Calculated properties

At the HISS level, substitutional aluminum (Al_Ga) near the interface in an amorphous Al₂O₃-on-InGaZnO₄ stack, both layers amorphous (d_int = 2.6 Å (in a-InGaZnO₄, from interface #2)) (remark: one site in one model; shallow levels aren't counted) shows a thermodynamically stable charge state for all Fermi levels in the gap of amorphous InGaZnO₄ of 0.00 e.
According to HISS, Ga-site Sn with added H close to the a-HfO₂/a-InGaZnO₄ interface (d_int = 1.2 Å (in a-InGaZnO₄, from interface #1)) (remark: one site in one model; shallow levels aren't counted; includes a wider rearrangement of the stack) has a thermodynamically stable charge state for all Fermi levels in the gap of amorphous InGaZnO₄ of 2 e.